Simulation summary

Pd9CuZn2 [P4/mmm], Ga substituting for Zn, 1 in 8 / PBEsol / substitution energy E$_{sub}$ -0.6 eV